{"compound": "amorphous In-Ga-Zn oxide (In:Ga:Zn = 3:2:1)", "system": "In atom (bonded to 5 O; 3.88 Å from the defect) at an O vacancy with one H 2.8 Å away (charge -1; as H on metal; the missing O was bonded to 4 In; the metals nearest to the vacant site are In at 1.7 Å, In at 2.0 Å, In at 2.2 Å, In at 2.4 Å and Ga at 3.4 Å)", "method": "LAK on r2SCAN geometries", "remark": "such values missed their lab check, which had only other elements; a learned potential made the glass; it may ionize in a larger cell; metals trap two of the electrons, and in HSE06 such forms are almost never as stable as charge +1", "¹¹⁵In quadrupole coupling C_Q (eQV_zz/h) [MHz]": 236}
{"compound": "amorphous form of In2O3", "system": "In atom (bonded to 6 O at 2.03 to 2.41 Å), no defects, quench #6", "method": "LAK on r2SCAN geometries", "remark": "such values missed their lab check, which had only other elements; a learned potential made the glass", "¹¹⁵In quadrupole coupling C_Q (eQV_zz/h) [MHz]": 287}
{"compound": "amorphous In-Ga-Zn oxide (In:Ga:Zn = 10:1:1)", "system": "In atom (bonded to 6 O at 2.09 to 2.58 Å), defect-free, quenched sample 6", "method": "r2SCAN with semicore states", "remark": "such values missed their lab check, which had only other elements; a learned potential made the glass", "¹¹⁵In quadrupole coupling C_Q (eQV_zz/h) [MHz]": 301}
{"compound": "amorphous In-Ga-Zn oxide (In:Ga:Zn = 2:1:3)", "system": "In atom (bonded to 6 O; 3.69 Å from the defect) at two interstitial H from a split H2 (charge 0; as one H on metal and a hydroxyl; the metals nearest to either H are Zn at 1.7 Å, Zn at 1.8 Å, Zn at 2.2 Å, In at 2.6 Å and In at 2.8 Å)", "method": "LAK on r2SCAN geometries", "remark": "such values missed their lab check, which had only other elements; a learned potential made the glass; the sign means little, as η is near 1", "¹¹⁵In quadrupole coupling C_Q (eQV_zz/h) [MHz]": 91}
{"compound": "a-In-Zn-O (cation ratio In:Zn = 5:1)", "system": "In atom (bonded to 5 O; 3.49 Å from the defect) at two interstitial H from a split H2 (charge 0; as one H on metal and a hydroxyl; the metals nearest to either H are In at 1.8 Å, Zn at 2.3 Å, In at 2.6 Å, In at 2.8 Å and In at 3.2 Å)", "method": "HSE06 on r2SCAN geometries", "remark": "such values missed their lab check, which had only other elements; a learned potential made the glass", "¹¹⁵In quadrupole coupling C_Q (eQV_zz/h) [MHz]": 196}
{"compound": "a-In-Ga-O (cation ratio In:Ga = 2:1)", "system": "In atom (bonded to 5 O at 2.05 to 2.41 Å), no defects, quench #3", "method": "r2SCAN with semicore states", "remark": "such values missed their lab check, which had only other elements; a learned potential made the glass", "¹¹⁵In quadrupole coupling C_Q (eQV_zz/h) [MHz]": -371}
{"compound": "a-In-Zn-O (cation ratio In:Zn = 1:2)", "system": "In atom (with a share of the trapped electrons; neighbours O at 2.15, 2.16, 2.21, 2.34 and 2.35 Å; nearest metal In at 2.86 Å; 2.86 Å from the defect) at interstitial H (charge -1; as a hydroxyl; nearest metals Zn at 2.2 Å, Zn at 2.2 Å, Zn at 2.6 Å, In at 2.7 Å and In at 2.9 Å)", "method": "LAK on r2SCAN geometries", "remark": "such values missed their lab check, which had only other elements; a learned potential made the glass; it may ionize in a larger cell; metals trap two of the electrons, and in HSE06 such forms are almost never as stable as charge +1", "¹¹⁵In quadrupole coupling C_Q (eQV_zz/h) [MHz]": 119, "ηQ": 0.35}
{"compound": "amorphous indium gallium zinc oxide with an atomic ratio of In:Ga:Zn = 3:1:1", "system": "In atom (neighbours O at 2.03, 2.24, 2.28, 2.33 and 2.33 Å; H at 1.86 Å; nearest metal Ga at 3.15 Å; 1.86 Å from the defect) at interstitial H (charge -1; as H on metal; nearest metals In at 1.9 Å, In at 1.9 Å, Ga at 3.2 Å, Ga at 3.3 Å and Ga at 3.3 Å)", "method": "LAK on r2SCAN geometries", "remark": "such values missed their lab check, which had only other elements; a learned potential made the glass; usually not the lowest form at this charge", "¹¹⁵In quadrupole coupling C_Q (eQV_zz/h) [MHz]": -241, "ηQ": 0.81}
{"compound": "a-In-Ga-O (cation ratio In:Ga = 1:1)", "system": "In atom (bonded to 6 O at 2.10 to 2.27 Å), no defects, quench #6", "method": "LAK on r2SCAN geometries", "remark": "such values missed their lab check, which had only other elements; a learned potential made the glass", "¹¹⁵In quadrupole coupling C_Q (eQV_zz/h) [MHz]": 152}
{"compound": "amorphous indium gallium zinc oxide with an atomic ratio of In:Ga:Zn = 4:1:1", "system": "In atom (bonded to 6 O; 3.70 Å from the defect) at an O vacancy holding one H (charge +1; as H on metal; the missing O was bonded to 3 In; nearest metals In at 2.1 Å, In at 2.2 Å, In at 2.9 Å, In at 3.7 Å and In at 3.7 Å)", "method": "HSE06 on r2SCAN geometries", "remark": "such values missed their lab check, which had only other elements; a learned potential made the glass", "¹¹⁵In quadrupole coupling C_Q (eQV_zz/h) [MHz]": -97}
{"compound": "a-In-Zn-O (cation ratio In:Zn = 1:5)", "system": "In atom (bonded to 6 O; 3.66 Å from the defect) at interstitial H (charge -1; as a hydroxyl; nearest metals Zn at 2.3 Å, Zn at 2.3 Å, Zn at 2.6 Å, In at 2.6 Å and In at 2.6 Å)", "method": "HSE06 on r2SCAN geometries", "remark": "such values missed their lab check, which had only other elements; a learned potential made the glass; metals trap two of the electrons, and in HSE06 such forms are almost never as stable as charge +1", "¹¹⁵In quadrupole coupling C_Q (eQV_zz/h) [MHz]": -315}
{"compound": "amorphous In-Ga oxide (In:Ga = 3:1)", "system": "In atom (bonded to 5 O and 1 H; to 6 O without the defect; 2.32 Å from the defect) at an O vacancy holding one H (charge +1; as H on metal; the missing O was bonded to 3 In and 1 Ga; nearest metals Ga at 1.8 Å, In at 2.2 Å, In at 2.3 Å, In at 2.8 Å and Ga at 3.4 Å)", "method": "r2SCAN meta-GGA", "remark": "such values missed their lab check, which had only other elements; a learned potential made the glass", "¹¹⁵In quadrupole coupling C_Q (eQV_zz/h) [MHz]": 181, "ηQ": 0.24}
{"compound": "a-In-Zn-O (cation ratio In:Zn = 2:1)", "system": "In atom (bonded to 5 O at 2.07 to 2.18 Å), no defects, quench #3", "method": "r2SCAN with semicore states", "remark": "such values missed their lab check, which had only other elements; a learned potential made the glass; the sign means little, as η is near 1", "¹¹⁵In quadrupole coupling C_Q (eQV_zz/h) [MHz]": 261}
{"compound": "amorphous In-Ga-Zn oxide (In:Ga:Zn = 2:1:2)", "system": "In atom (bonded to 6 O; 2.86 Å from the defect) at interstitial H (charge -1; as a hydroxyl; nearest metals Zn at 2.6 Å, In at 2.6 Å, In at 2.9 Å, In at 2.9 Å and In at 3.0 Å)", "method": "r2SCAN meta-GGA", "remark": "such values missed their lab check, which had only other elements; a learned potential made the glass; it may ionize in a larger cell; metals trap two of the electrons, and in HSE06 such forms are almost never as stable as charge +1", "¹¹⁵In quadrupole coupling C_Q (eQV_zz/h) [MHz]": -189, "ηQ": 0.72}
{"compound": "a-In-Ga-O (cation ratio In:Ga = 1:2)", "system": "In atom (bonded to 5 O at 2.11 to 2.24 Å), no defects, quench #7", "method": "r2SCAN with semicore states", "remark": "such values missed their lab check, which had only other elements; a learned potential made the glass", "¹¹⁵In quadrupole coupling C_Q (eQV_zz/h) [MHz]": -231}
{"compound": "amorphous indium gallium zinc oxide with an atomic ratio of In:Ga:Zn = 1:4:1", "system": "In atom (bonded to 6 O; 3.28 Å from the defect) at an O vacancy holding one H (charge +1; as H on metal; the missing O was bonded to 1 In, 1 Ga and 2 Zn; nearest metals Zn at 1.9 Å, Zn at 1.9 Å, In at 2.2 Å, Ga at 2.5 Å and Ga at 3.6 Å)", "method": "HSE06 on r2SCAN geometries", "remark": "such values missed their lab check, which had only other elements; a learned potential made the glass; the sign means little, as η is near 1", "¹¹⁵In quadrupole coupling C_Q (eQV_zz/h) [MHz]": 268}
{"compound": "amorphous InGaZnO4 cooled from the melt at 3 K/ps", "system": "In atom (bonded to 5 O; 2.47 Å from the defect) at an O vacancy (charge +2; the missing O was bonded to 2 In and 1 Ga; nearest metals Ga at 2.3 Å, In at 2.5 Å, Zn at 2.6 Å, In at 2.9 Å and Zn at 3.2 Å)", "method": "HSE06 on r2SCAN geometries", "remark": "such values missed their lab check, which had only other elements; a learned potential made the glass; includes a lasting rearrangement of the glass", "¹¹⁵In quadrupole coupling C_Q (eQV_zz/h) [MHz]": 170}
{"compound": "a-In-Zn-O (cation ratio In:Zn = 1:1)", "system": "In atom (bonded to 5 O and 1 H; to 6 O without the defect; 2.08 Å from the defect) at an O vacancy holding one H (charge +1; as H on metal; the missing O was bonded to 2 In and 2 Zn; nearest metals Zn at 1.9 Å, In at 2.1 Å, Zn at 2.6 Å, In at 3.0 Å and In at 3.6 Å)", "method": "HSE06 on r2SCAN geometries", "remark": "such values missed their lab check, which had only other elements; a learned potential made the glass", "¹¹⁵In quadrupole coupling C_Q (eQV_zz/h) [MHz]": 205}
{"compound": "amorphous indium gallium zinc oxide with an atomic ratio of In:Ga:Zn = 5:1:6", "system": "In atom (bonded to 6 O; 2.92 Å from the defect) at interstitial H (charge +1; as a hydroxyl; nearest metals Zn at 2.4 Å, Zn at 2.4 Å, In at 2.6 Å, Ga at 2.7 Å and In at 2.9 Å)", "method": "r2SCAN meta-GGA", "remark": "such values missed their lab check, which had only other elements; a learned potential made the glass; the sign means little, as η is near 1", "¹¹⁵In quadrupole coupling C_Q (eQV_zz/h) [MHz]": 129, "ηQ": 0.97}